Relaxed structures from a DFT study of MoO2Cl2 adsorbed on Si-terminated tetragonal MoSi2(112) precovered with 5.6 I per nm²

They can include metastable forms and reference structures, such as a clean host or a free molecule. Learned potentials proposed many of the starting structures, and made any amorphous part.

A slab (Cl2I7Mo25O2Si60), relaxed in rev-vdW-DF2 with the first 48 atoms held:
96
Lattice="12.8556 0 0 -3.222 9.6417 0 0 0 30" pbc="T T F"
Si 3.178 3.18 6
Si 9.606 3.18 6
Si -0.039 6.394 6
Si 6.389 6.394 6
Si 3.172 9.608 6
Si 9.6 9.608 6
Si 5.609 2.397 6.673
Si 12.036 2.397 6.673
Si 2.392 5.611 6.673
Si 8.82 5.611 6.673
Si -0.825 8.825 6.673
Si 5.603 8.825 6.673
Mo 1.581 1.583 7.321
Mo 8.009 1.583 7.321
Mo 4.793 4.797 7.321
Mo 11.22 4.797 7.321
Mo 1.576 8.011 7.321
Mo 8.004 8.011 7.321
Si 3.982 0.769 7.968
Si 10.41 0.769 7.968
Si 0.765 3.983 7.968
Si 7.193 3.983 7.968
Si 3.977 7.197 7.968
Si 10.404 7.197 7.968
Si 3.196 3.199 8.641
Si 9.624 3.199 8.641
Si -0.02 6.413 8.641
Si 6.407 6.413 8.641
Si 3.191 9.627 8.641
Si 9.619 9.627 8.641
Mo 5.597 2.385 9.289
Mo 12.024 2.385 9.289
Mo 2.38 5.599 9.289
Mo 8.808 5.599 9.289
Mo -0.836 8.813 9.289
Mo 5.591 8.813 9.289
Si 1.57 1.571 9.937
Si 7.997 1.571 9.937
Si 4.781 4.785 9.937
Si 11.209 4.785 9.937
Si 1.564 7.999 9.937
Si 7.992 7.999 9.937
Si 4 0.787 10.609
Si 10.428 0.787 10.609
Si 0.784 4.001 10.609
Si 7.212 4.001 10.609
Si 3.995 7.215 10.609
Si 10.423 7.215 10.609
Mo 9.6 9.623 11.244
Mo 3.18 3.205 11.259
Mo 9.626 3.168 11.26
Mo -0.029 6.394 11.278
Mo 6.396 6.417 11.266
Mo 3.195 9.596 11.279
Si 5.626 2.394 11.869
Si 11.979 2.439 11.863
Si 2.382 5.623 11.863
Si 8.846 5.587 11.883
Si 5.595 8.827 11.897
Si -0.861 8.796 12.07
Si 1.724 1.533 12.547
Si 8.06 8.026 12.522
Si 8.02 1.542 12.7
Si 4.829 4.795 12.667
Si 1.571 8.055 12.692
Si 11.247 4.77 12.806
Mo 7.231 3.994 13.097
Mo 4.078 0.855 13.167
Mo 0.829 4.026 13.207
Mo 4.016 7.228 13.238
Mo 10.374 7.188 13.228
Mo 10.444 0.726 13.253
Si 3.315 3.162 13.802
Si 9.563 3.254 13.828
Si 0.135 6.383 13.797
Si 6.477 6.235 13.884
Si 3.18 9.601 13.867
Si -0.114 1.694 14.008
Si 2.662 5.37 14.425
Si 5.948 2.303 14.491
Si 8.975 5.503 14.549
Si 6.093 8.483 14.465
Si 9.235 9.063 14.471
Si -1.197 7.604 15.31
I 3.021 0.282 15.694
Mo 4.003 7.267 15.766
I 9.694 1.73 15.873
I 0.298 3.317 15.997
O 2.702 5.789 16.021
O 5.541 8.429 16.042
Cl 5.507 5.63 16.425
I 5.824 2.332 17.011
I 8.871 5.133 17.027
Cl 2.653 8.57 17.033
I 8.988 8.973 17.019
I -0.539 6.689 17.534

A slab (Cl2I7Mo25O2Si60), relaxed in rev-vdW-DF2 with the first 48 atoms held:
96
Lattice="12.8556 0 0 -3.222 9.6417 0 0 0 30" pbc="T T F"
Si 3.178 3.18 6
Si 9.606 3.18 6
Si -0.039 6.394 6
Si 6.389 6.394 6
Si 3.172 9.608 6
Si 9.6 9.608 6
Si 5.609 2.397 6.673
Si 12.036 2.397 6.673
Si 2.392 5.611 6.673
Si 8.82 5.611 6.673
Si -0.825 8.825 6.673
Si 5.603 8.825 6.673
Mo 1.581 1.583 7.321
Mo 8.009 1.583 7.321
Mo 4.793 4.797 7.321
Mo 11.22 4.797 7.321
Mo 1.576 8.011 7.321
Mo 8.004 8.011 7.321
Si 3.982 0.769 7.968
Si 10.41 0.769 7.968
Si 0.765 3.983 7.968
Si 7.193 3.983 7.968
Si 3.977 7.197 7.968
Si 10.404 7.197 7.968
Si 3.196 3.199 8.641
Si 9.624 3.199 8.641
Si -0.02 6.413 8.641
Si 6.407 6.413 8.641
Si 3.191 9.627 8.641
Si 9.619 9.627 8.641
Mo 5.597 2.385 9.289
Mo 12.024 2.385 9.289
Mo 2.38 5.599 9.289
Mo 8.808 5.599 9.289
Mo -0.836 8.813 9.289
Mo 5.591 8.813 9.289
Si 1.57 1.571 9.937
Si 7.997 1.571 9.937
Si 4.781 4.785 9.937
Si 11.209 4.785 9.937
Si 1.564 7.999 9.937
Si 7.992 7.999 9.937
Si 4 0.787 10.609
Si 10.428 0.787 10.609
Si 0.784 4.001 10.609
Si 7.212 4.001 10.609
Si 3.995 7.215 10.609
Si 10.423 7.215 10.609
Mo 9.601 9.629 11.232
Mo 3.184 3.194 11.272
Mo 9.629 3.162 11.265
Mo -0.028 6.391 11.252
Mo 6.397 6.419 11.268
Mo 3.187 9.598 11.291
Si 5.632 2.392 11.873
Si 11.984 2.437 11.872
Si 2.341 5.607 11.899
Si 8.842 5.594 11.879
Si -0.911 8.846 11.854
Si 5.609 8.821 11.904
Si 8.08 8.029 12.536
Si 1.729 1.548 12.564
Si 1.649 7.968 12.633
Si 8.042 1.543 12.699
Si -1.597 4.797 12.726
Si 4.842 4.803 12.661
Mo 7.24 3.994 13.092
Mo 4.061 0.84 13.216
Mo 10.416 7.198 13.17
Mo 10.462 0.713 13.259
Mo 0.818 4.052 13.268
Mo 4.029 7.223 13.251
Si 3.335 3.163 13.81
Si 9.571 3.282 13.83
Si 6.508 6.223 13.9
Si 3.203 9.596 13.878
Si -0.103 1.609 13.991
Si -0.3 8.313 14.072
Si 2.681 5.366 14.444
Si 6.036 2.277 14.504
Si 9.046 5.518 14.543
Si -0.296 6.059 14.456
Si 6.125 8.477 14.477
Si 9.305 8.97 14.549
Mo 4.039 7.249 15.777
I 3.029 0.423 15.9
I 9.747 1.749 15.86
I 0.421 3.103 16.008
O 2.781 5.75 16.047
O 5.567 8.43 16.051
Cl 5.579 5.639 16.443
I 5.977 2.338 17.022
I 8.951 5.162 17.025
I -0.308 6.377 17.023
Cl 2.649 8.551 16.989
I 9.034 8.955 17.067

A slab (Cl2I7Mo25O2Si60), relaxed in rev-vdW-DF2 with the first 48 atoms held:
96
Lattice="12.8556 0 0 -3.222 9.6417 0 0 0 30" pbc="T T F"
Si 3.178 3.18 6
Si 9.606 3.18 6
Si -0.039 6.394 6
Si 6.389 6.394 6
Si 3.172 9.608 6
Si 9.6 9.608 6
Si 5.609 2.397 6.673
Si 12.036 2.397 6.673
Si 2.392 5.611 6.673
Si 8.82 5.611 6.673
Si -0.825 8.825 6.673
Si 5.603 8.825 6.673
Mo 1.581 1.583 7.321
Mo 8.009 1.583 7.321
Mo 4.793 4.797 7.321
Mo 11.22 4.797 7.321
Mo 1.576 8.011 7.321
Mo 8.004 8.011 7.321
Si 3.982 0.769 7.968
Si 10.41 0.769 7.968
Si 0.765 3.983 7.968
Si 7.193 3.983 7.968
Si 3.977 7.197 7.968
Si 10.404 7.197 7.968
Si 3.196 3.199 8.641
Si 9.624 3.199 8.641
Si -0.02 6.413 8.641
Si 6.407 6.413 8.641
Si 3.191 9.627 8.641
Si 9.619 9.627 8.641
Mo 5.597 2.385 9.289
Mo 12.024 2.385 9.289
Mo 2.38 5.599 9.289
Mo 8.808 5.599 9.289
Mo -0.836 8.813 9.289
Mo 5.591 8.813 9.289
Si 1.57 1.571 9.937
Si 7.997 1.571 9.937
Si 4.781 4.785 9.937
Si 11.209 4.785 9.937
Si 1.564 7.999 9.937
Si 7.992 7.999 9.937
Si 4 0.787 10.609
Si 10.428 0.787 10.609
Si 0.784 4.001 10.609
Si 7.212 4.001 10.609
Si 3.995 7.215 10.609
Si 10.423 7.215 10.609
Mo 9.623 3.192 11.243
Mo 3.192 9.629 11.239
Mo 9.611 9.62 11.234
Mo 3.177 3.198 11.264
Mo -0.019 6.391 11.251
Mo 6.418 6.411 11.26
Si 5.632 2.402 11.86
Si 11.979 2.443 11.857
Si 2.387 5.612 11.869
Si 8.834 5.615 11.878
Si -0.855 8.835 11.891
Si 5.611 8.821 11.866
Si 1.688 1.536 12.636
Si 8.039 8.03 12.648
Si 1.591 8.003 12.739
Si 8.007 1.568 12.75
Si 4.816 4.791 12.781
Si 11.205 4.777 12.768
Mo 4.046 0.796 13.128
Mo 7.231 4.005 13.123
Mo 4.009 7.226 13.107
Mo 10.423 0.767 13.152
Mo 0.823 4.042 13.245
Mo -2.405 7.218 13.164
Si 0 6.366 13.806
Si 3.181 9.578 13.833
Si 3.238 3.129 13.851
Si 9.604 3.081 13.875
Si 6.425 6.393 13.855
Si -0.246 1.74 14.046
Si 5.747 2.393 14.467
Si 2.725 5.527 14.459
Si 9.037 5.451 14.47
Si -0.467 8.662 14.474
Si 5.596 8.855 14.478
Si 9.325 9.08 14.487
I 0.083 3.361 15.995
I 2.878 5.613 16.946
I -0.075 8.611 16.934
I 5.095 9.028 16.923
I 8.892 9.085 16.949
I 5.687 2.502 16.954
I 9.175 5.156 16.957
Cl 10.406 2.173 19.258
O 7.565 0.802 19.96
Cl 7.348 4.013 20.368
Mo 8.522 2.091 20.493
O 8.921 1.776 22.103

A slab (Cl2I7Mo25O2Si60), relaxed in rev-vdW-DF2 with the first 48 atoms held:
96
Lattice="12.8556 0 0 -3.222 9.6417 0 0 0 30" pbc="T T F"
Si 3.178 3.18 6
Si 9.606 3.18 6
Si -0.039 6.394 6
Si 6.389 6.394 6
Si 3.172 9.608 6
Si 9.6 9.608 6
Si 5.609 2.397 6.672
Si 12.036 2.397 6.672
Si 2.392 5.611 6.672
Si 8.82 5.611 6.672
Si -0.825 8.824 6.672
Si 5.603 8.824 6.672
Mo 1.581 1.583 7.32
Mo 8.009 1.583 7.32
Mo 4.793 4.797 7.32
Mo 11.22 4.797 7.32
Mo 1.576 8.01 7.32
Mo 8.004 8.01 7.32
Si 3.982 0.769 7.968
Si 10.41 0.769 7.968
Si 0.765 3.983 7.968
Si 7.193 3.983 7.968
Si 3.977 7.197 7.968
Si 10.404 7.197 7.968
Si 3.196 3.199 8.641
Si 9.624 3.199 8.641
Si -0.02 6.413 8.641
Si 6.407 6.413 8.641
Si 3.191 9.627 8.641
Si 9.619 9.627 8.641
Mo 5.597 2.385 9.289
Mo 12.024 2.385 9.289
Mo 2.38 5.599 9.289
Mo 8.808 5.599 9.289
Mo -0.836 8.813 9.289
Mo 5.591 8.813 9.289
Si 1.57 1.571 9.937
Si 7.997 1.571 9.937
Si 4.781 4.785 9.937
Si 11.209 4.785 9.937
Si 1.564 7.999 9.937
Si 7.992 7.999 9.937
Si 4 0.787 10.609
Si 10.428 0.787 10.609
Si 0.784 4.001 10.609
Si 7.212 4.001 10.609
Si 3.995 7.215 10.609
Si 10.423 7.215 10.609
Mo 3.186 9.62 11.242
Mo 3.198 3.2 11.263
Mo 9.627 3.203 11.254
Mo -0.014 6.402 11.293
Mo 6.401 6.403 11.256
Mo 9.617 9.631 11.251
Si 5.615 2.394 11.873
Si 12.039 2.412 11.868
Si 8.825 5.608 11.862
Si -0.817 8.843 11.866
Si 5.602 8.837 11.858
Si 2.382 5.601 11.982
Si 4.857 4.771 12.592
Si 1.57 1.592 12.697
Si 8.007 1.562 12.749
Si 1.626 8.042 12.722
Si 7.977 8.004 12.733
Si 11.209 4.798 12.765
Mo 4.014 0.822 13.136
Mo 10.434 0.791 13.121
Mo 7.239 3.998 13.14
Mo 4.057 7.227 13.143
Mo 10.383 7.241 13.111
Mo 0.771 3.941 13.179
Si 9.612 3.147 13.842
Si -0.186 6.719 13.803
Si 3.215 9.535 13.849
Si 9.567 9.582 13.83
Si 3.177 3.145 13.862
Si 6.422 6.342 13.854
Si 5.903 2.217 14.481
Si -0.759 2.314 14.475
Si 8.924 5.614 14.468
Si 5.834 8.745 14.464
Si -0.947 9.099 14.498
Si 3.545 5.39 14.715
I 0.67 5.348 15.739
I 6.119 1.741 16.941
I 6.041 8.724 16.945
I 12.072 2.154 16.985
I 9.027 5.532 16.961
I -0.846 8.981 16.99
I 4.269 5.131 17.089
Cl 9.234 2.259 19.624
Cl 6.642 4.911 20.117
O 6.15 1.716 20.464
Mo 7.365 2.861 20.734
O 7.681 2.863 22.391

A slab (Cl2I7Mo25O2Si60), relaxed in rev-vdW-DF2 with the first 48 atoms held:
96
Lattice="12.8556 0 0 -3.222 9.6417 0 0 0 30" pbc="T T F"
Si 3.178 3.18 6
Si 9.606 3.18 6
Si -0.039 6.394 6
Si 6.389 6.394 6
Si 3.172 9.608 6
Si 9.6 9.608 6
Si 5.609 2.397 6.673
Si 12.036 2.397 6.673
Si 2.392 5.611 6.673
Si 8.82 5.611 6.673
Si -0.825 8.825 6.673
Si 5.603 8.825 6.673
Mo 1.581 1.583 7.321
Mo 8.009 1.583 7.321
Mo 4.793 4.797 7.321
Mo 11.22 4.797 7.321
Mo 1.576 8.011 7.321
Mo 8.004 8.011 7.321
Si 3.982 0.769 7.968
Si 10.41 0.769 7.968
Si 0.765 3.983 7.968
Si 7.193 3.983 7.968
Si 3.977 7.197 7.968
Si 10.404 7.197 7.968
Si 3.196 3.199 8.641
Si 9.624 3.199 8.641
Si -0.02 6.413 8.641
Si 6.407 6.413 8.641
Si 3.191 9.627 8.641
Si 9.619 9.627 8.641
Mo 5.597 2.385 9.289
Mo 12.024 2.385 9.289
Mo 2.38 5.599 9.289
Mo 8.808 5.599 9.289
Mo -0.836 8.813 9.289
Mo 5.591 8.813 9.289
Si 1.57 1.571 9.937
Si 7.997 1.571 9.937
Si 4.781 4.785 9.937
Si 11.209 4.785 9.937
Si 1.564 7.999 9.937
Si 7.992 7.999 9.937
Si 4 0.787 10.609
Si 10.428 0.787 10.609
Si 0.784 4.001 10.609
Si 7.212 4.001 10.609
Si 3.995 7.215 10.609
Si 10.423 7.215 10.609
Mo -0.013 6.388 11.249
Mo 3.196 9.62 11.229
Mo 3.163 3.188 11.255
Mo 9.611 3.189 11.264
Mo 6.404 6.383 11.267
Mo 9.601 9.628 11.252
Si 2.39 5.597 11.827
Si 5.61 8.838 11.834
Si 5.611 2.384 11.941
Si 11.976 2.446 11.863
Si 8.839 5.616 11.887
Si -0.84 8.818 11.894
Si 1.719 1.496 12.596
Si 4.752 4.783 12.62
Si 7.986 1.57 12.699
Si 1.611 8.008 12.725
Si 8.045 8.053 12.658
Si 11.223 4.801 12.772
Mo 4.037 7.199 13.109
Mo 4.078 0.765 13.156
Mo 7.177 4.044 13.209
Mo 0.833 4.06 13.236
Mo -2.405 7.235 13.158
Mo 10.43 0.758 13.259
Si 9.504 3.284 13.829
Si -0.028 6.396 13.786
Si 6.44 6.431 13.823
Si 3.243 9.611 13.835
Si 3.113 3.125 13.913
Si -0.157 1.726 14.027
Si 2.513 5.662 14.356
Si 5.587 8.793 14.369
Si 8.984 5.643 14.518
Si -0.441 8.674 14.531
Si 9.365 9.089 14.536
O 6.198 3.364 14.93
Si 5.141 2.023 15.095
Mo 4.783 5.02 15.294
O 3.799 3.107 15.511
I 9.63 1.766 15.909
I 0.181 3.393 15.992
Cl 2.644 5.882 16.519
I 5.664 7.507 16.644
I 9.038 5.324 16.994
I -0.26 7.99 16.957
I 9.059 9.178 17.055
I 5.908 0.905 17.187
Cl 5.368 4.506 17.582

A slab (I7Mo24Si60), relaxed in rev-vdW-DF2 with the first 48 atoms held:
91
Lattice="12.8556 0 0 -3.222 9.6417 0 0 0 30" pbc="T T F"
Si 3.178 3.18 6
Si 9.606 3.18 6
Si -0.039 6.394 6
Si 6.389 6.394 6
Si 3.172 9.608 6
Si 9.6 9.608 6
Si 5.609 2.397 6.673
Si 12.036 2.397 6.673
Si 2.392 5.611 6.673
Si 8.82 5.611 6.673
Si -0.825 8.825 6.673
Si 5.603 8.825 6.673
Mo 1.581 1.583 7.321
Mo 8.009 1.583 7.321
Mo 4.793 4.797 7.321
Mo 11.22 4.797 7.321
Mo 1.576 8.011 7.321
Mo 8.004 8.011 7.321
Si 3.982 0.769 7.968
Si 10.41 0.769 7.968
Si 0.765 3.983 7.968
Si 7.193 3.983 7.968
Si 3.977 7.197 7.968
Si 10.404 7.197 7.968
Si 3.196 3.199 8.641
Si 9.624 3.199 8.641
Si -0.02 6.413 8.641
Si 6.407 6.413 8.641
Si 3.191 9.627 8.641
Si 9.619 9.627 8.641
Mo 5.597 2.385 9.289
Mo 12.024 2.385 9.289
Mo 2.38 5.599 9.289
Mo 8.808 5.599 9.289
Mo -0.836 8.813 9.289
Mo 5.591 8.813 9.289
Si 1.57 1.571 9.937
Si 7.997 1.571 9.937
Si 4.781 4.785 9.937
Si 11.209 4.785 9.937
Si 1.564 7.999 9.937
Si 7.992 7.999 9.937
Si 4 0.787 10.609
Si 10.428 0.787 10.609
Si 0.784 4.001 10.609
Si 7.212 4.001 10.609
Si 3.995 7.215 10.609
Si 10.423 7.215 10.609
Mo -0.024 6.39 11.243
Mo 3.182 3.192 11.263
Mo 9.626 3.178 11.279
Mo 6.404 6.418 11.261
Mo 3.206 9.614 11.251
Mo 9.602 9.629 11.256
Si 2.366 5.619 11.847
Si 5.632 2.389 11.857
Si 11.971 2.438 11.865
Si 8.847 5.619 11.877
Si -0.851 8.821 11.893
Si 5.606 8.83 11.871
Si 1.734 1.522 12.589
Si 8.044 8.042 12.623
Si 8.021 1.558 12.734
Si 4.829 4.781 12.677
Si 1.589 8 12.726
Si 11.236 4.794 12.784
Mo 4.063 0.783 13.128
Mo 7.205 4.013 13.103
Mo 4.012 7.223 13.148
Mo 0.833 4.039 13.214
Mo -2.414 7.23 13.172
Mo 10.443 0.717 13.281
Si 9.502 3.382 13.838
Si 6.434 6.335 13.831
Si -0.003 6.351 13.797
Si 3.22 9.575 13.842
Si 3.27 3.075 13.858
Si -0.114 1.741 14.019
Si 2.775 5.428 14.279
Si 5.835 2.314 14.464
Si 8.827 5.705 14.524
Si -0.379 8.618 14.498
Si 5.743 8.602 14.487
Si 9.374 9.094 14.521
I 9.908 1.925 15.86
I 0.566 3.411 16.076
I 0.207 8.277 16.924
I 5.243 8.297 16.94
I 5.687 2.386 16.96
I 8.776 5.35 17.008
I 9.204 9.145 17.038
